Simulation summary

Crystal, Space group, System, Theory, Remark, Specific surface energy [J/m2]
BeCd2SeTe2, Imm2, "(010) surface, 8.5 Å film", WC, doubtful: it includes the strain energy of another functional's geometry, 0.3
CdHg2Zn2Se5, Imm2, "(100) surface, 8.3 Å film", r²SCAN, -, 0.3
CrCo₂Ge Heusler alloy(110) slab, -, 6.0 Å film, GGA-PBEsol, -, 2.2
CaAgSb(010) slab, "Pnma, No. 62", 9.1 Å film, LDA, doubtful: it includes the strain energy of another functional's geometry, 0.9
CdHg₂SeO₆(100) slab, "P-1, No. 2", 11.9 Å film, HSEsol, doubtful: it includes the strain energy of another functional's geometry, 0.7
CaZnIn₄(110) slab, "Cmcm, No. 63", 8.6 Å film, HSE06, doubtful: it includes the strain energy of another functional's geometry, 0.6
Ta₂Ni₃(100) slab, "P4/nmm, No. 129", 9.4 Å film, HSEsol, doubtful: it includes the strain energy of another functional's geometry, 3.4
HfPt₂Cu(001) slab, "Pmmn, No. 59", 9.6 Å film, r²SCAN, -, 1.6